Simulation summary

formula & symmetry & method & net magnetization [T] & DOS spin polarization at E$_{F}$ [%] \\
\hline
rhombohedral Ba$_{4}$ScRe$_{2}$O$_{12}$ & R-3m, no. 166 & r²SCAN & 0.044 & 94 \\
K3Be2Cl8 & R-3m & r2SCAN+rVV10 & 0.036 & -90 \\